Calculations on a substitutional Sc impurity at the W site (ScW) in wolframite-type magnesium tungstate (space group P2/c) (1 of 4 replaced) with vdW-DF-cx yield a total magnetization of the cell of 3 Bohr magnetons and a maximum local spin moment of 0.675 Bohr magnetons.

With TASK, we obtain for a neutral He interstitial defect (He<sub>i</sub>) in ScNiF<sub>5</sub> (space group C2/c) (calculated in a cell of 28 atoms) (remark: not the ground state) a total magnetization of the cell of 8 Bohr magnetons and a maximum local spin moment of 1.800 Bohr magnetons.

With PBEsol, we obtain for Ni substituting for Pd (site 1 of 3) in PtPd5Ag4 (space group P4/mmm) (1 in 20) (remark: doubtful) a total magnetization of the cell of 0.272 Bohr magnetons.

With r2SCAN, we obtain for a substitutional In impurity at the Ge site (InGe) in SrSnGeO<sub>5</sub> (space group C2/c) (1 of 4 replaced) a total magnetization of the cell of 1 Bohr magnetons and a maximum local spin moment of 0.251 Bohr magnetons.

Calculations on the neutral Fe vacancy (VFe) in LaTi<sub>2</sub>FeO<sub>6</sub> (space group R3) (calculated in a cell of 40 atoms) with HSE06 yield a total magnetization of the cell of 10.94 Bohr magnetons and a maximum local spin moment of 3.676 Bohr magnetons.

Calculations on a substitutional Zn impurity at the Bi site (ZnBi) (next to 3 Bi) in sulphotsumoite (Bi<sub>3</sub>Te<sub>2</sub>S) (5.56% Zn substitution) with rVV10 (remark: doubtful: the moment doesn't fit the electron count, so bands are partly filled on this k-mesh) yield a total magnetization of the cell of 0.544 Bohr magnetons and a maximum local spin moment of 0.047 Bohr magnetons.

With sX-LDA, we obtain for a neutral Li interstitial defect (Li<sub>i</sub>) in TlHgInCl<sub>6</sub> (space group P312) (calculated in a cell of 27 atoms) (remark: doubtful) a total magnetization of the cell of 1 Bohr magnetons and a maximum local spin moment of 0.154 Bohr magnetons.

With vdW-DF-C09, we obtain for a neutral Cl interstitial (Cl<sub>i</sub>) in ordered Rb<sub>0.5</sub>Li<sub>0.5</sub>Cl (space group P4/nmm) (calculated in a cell of 32 atoms) a total magnetization of the cell of 1 Bohr magnetons and a maximum local spin moment of 0.474 Bohr magnetons.

Calculations on a substitutional S impurity at the O site (SO) (site 4 of 6) in RbMnO<sub>2</sub> (space group P-1) (1 of 12 replaced) with HLE16 (remark: not the ground state) yield a total magnetization of the cell of 24 Bohr magnetons and a maximum local spin moment of 4.060 Bohr magnetons.

With LDA, we obtain for a substitutional Ge impurity at the Al site (GeAl) (site 3 of 3) in ordered In<sub>0.5</sub>Ga<sub>0.125</sub>Al<sub>0.375</sub>P (space group Pm) (1 of 6 replaced) (remark: doubtful) a total magnetization of the cell of 0.399 Bohr magnetons and a maximum local spin moment of 0.048 Bohr magnetons.

With HSE06, we obtain for the neutral Ga vacancy (VGa) (site 6 of 7) in Ga<sub>7</sub>N<sub>2</sub>P<sub>3</sub>As<sub>2</sub> (space group P1) (calculated in a cell of 28 atoms) (remark: doubtful) a total magnetization of the cell of 1 Bohr magnetons.

Calculations on the neutral Cl vacancy (VCl) in a sheet of AsSeCl (calculated in a cell of 36 atoms) with PBEsol+D3(BJ) (remark: doubtful) yield a total magnetization of the cell of 0.907 Bohr magnetons.

Calculations on a neutral H vacancy in SrAsH (space group R3m) (48-atom cell) with AM05 (remark: doubtful) yield a total magnetization of the cell of 0.498 Bohr magnetons and a maximum local spin moment of 0.221 Bohr magnetons.

With r2SCAN, we obtain for a substitutional Ba impurity at the K site (BaK) in K<sub>2</sub>B<sub>2</sub>S<sub>7</sub> (space group P-1) (1 of 8 replaced) a total magnetization of the cell of 1 Bohr magnetons and a maximum local spin moment of 0.241 Bohr magnetons.

With LAK, we obtain for P substituting for O in BaIn2O4 (space group I41/amd) (1 in 16) a total magnetization of the cell of 1 Bohr magnetons and a maximum local spin moment of 0.330 Bohr magnetons.

Calculations on a substitutional Hf impurity at the Ni site (HfNi) in spinel nickel germanate (1 of 8 replaced) with r2SCAN (remark: doubtful: the moment doesn't fit the electron count, so bands are partly filled on this k-mesh) yield a total magnetization of the cell of 12.29 Bohr magnetons and a maximum local spin moment of 1.640 Bohr magnetons.

With PBEsol, we obtain for a neutral Cu interstitial in MgCr2Te4 (space group Fd-3m) (28-atom cell) (remark: doubtful: the moment doesn't fit the electron count, so bands are partly filled on this k-mesh) a total magnetization of the cell of 24.89 Bohr magnetons and a maximum local spin moment of 3.160 Bohr magnetons.

Calculations on O replacing F (O_F) (3-fold site) in β2-Na2ThF6 (1 of 18 replaced) with PBEsol yield a total magnetization of the cell of 1 Bohr magnetons and a maximum local spin moment of 0.865 Bohr magnetons.

Calculations on a substitutional Ir impurity at the Zn site (IrZn) in ilmenite-type zinc metatitanate (1 of 14 replaced) with AK13 yield a total magnetization of the cell of 0.999 Bohr magnetons and a maximum local spin moment of 0.177 Bohr magnetons.

With B1WC, we obtain for Y substituting for Zr in Rb2ZrCl4Br2 (space group C2/m) (1 in 4) (remark: doubtful) a total magnetization of the cell of 1 Bohr magnetons.

Calculations on the neutral O vacancy (Vac<sub>O</sub>) (site 2 of 4) in HfVSi<sub>2</sub>O<sub>7</sub> (space group C2) (calculated in a cell of 33 atoms) with PBEsol yield a total magnetization of the cell of 9 Bohr magnetons and a maximum local spin moment of 2.286 Bohr magnetons.

Calculations on a substitutional In impurity at the Zn site (In<sub>Zn</sub>) in La<sub>2</sub>ZnVO<sub>6</sub> (space group R-3) (1 of 4 replaced) with SCAN+rVV10 yield a total magnetization of the cell of 5 Bohr magnetons and a maximum local spin moment of 1.200 Bohr magnetons.

With rVV10, we obtain for As substituting for S (site 1 of 6) in Hf2S3Se (space group P3m1) (4.17% As) (remark: doubtful) a total magnetization of the cell of 0.333 Bohr magnetons and a maximum local spin moment of 0.090 Bohr magnetons.

Calculations on a neutral O vacancy in CoGaB2O6 (space group R-3) (40-atom cell) with r2SCAN+rVV10 yield a total magnetization of the cell of 14 Bohr magnetons and a maximum local spin moment of 2.958 Bohr magnetons.

With r2SCAN+rVV10, we obtain for Mn substituting for Al (site 1 of 2) in SrAl4O7 (space group C2/c) (1 in 8) a total magnetization of the cell of 4 Bohr magnetons and a maximum local spin moment of 3.314 Bohr magnetons.

Calculations on Se substituting for N (site 2 of 2) in orthorhombic BeSiN2 (space group Pna21) (1 in 32) with LDA yield a total magnetization of the cell of 0.999 Bohr magnetons and a maximum local spin moment of 0.141 Bohr magnetons.

Calculations on a substitutional Zn impurity at the Au site (ZnAu) in Sc<sub>3</sub>CoAu<sub>2</sub> (space group P4/mmm) (25% Zn substitution) with HSE06 (remark: doubtful) yield a total magnetization of the cell of 1.118 Bohr magnetons.

Calculations on Fe substituting for Ni in CoNi2Ga6 (space group P-3m1) (1 in 8) with r2SCAN+rVV10 (remark: doubtful) yield a total magnetization of the cell of 1.625 Bohr magnetons.

Calculations on the neutral Al vacancy (VAl) (site 2 of 3) in GaAl<sub>5</sub>P<sub>6</sub> (space group R3) (calculated in a cell of 48 atoms) with LDA (remark: doubtful: the moment doesn't fit the electron count, so bands are partly filled on this k-mesh) yield a total magnetization of the cell of 2.502 Bohr magnetons and a maximum local spin moment of 0.488 Bohr magnetons.

Calculations on a substitutional In impurity at the Zn site (InZn) (site 5 of 5) in Mg<sub>2</sub>Zn<sub>5</sub>S<sub>6</sub>Se (space group R3m) (1 of 15 replaced) with HSE06 (remark: doubtful) yield a total magnetization of the cell of 0.500 Bohr magnetons and a maximum local spin moment of 0.172 Bohr magnetons.

With MGGAC, we obtain for a substitutional Hf impurity at the Ca site (HfCa) in CaWO<sub>4</sub> (calcium tungstate) (space group C2/c) (1 of 4 replaced) (remark: doubtful: the moment doesn't fit the electron count, so bands are partly filled on this k-mesh) a total magnetization of the cell of 1.108 Bohr magnetons and a maximum local spin moment of 0.768 Bohr magnetons.

Calculations on a substitutional W impurity at the vanadium site (W<sub>V</sub>) in zircon-type gadolinium vanadate (25% W substitution) with mBEEF (remark: doubtful) yield a total magnetization of the cell of 28.05 Bohr magnetons and a maximum local spin moment of 6.826 Bohr magnetons.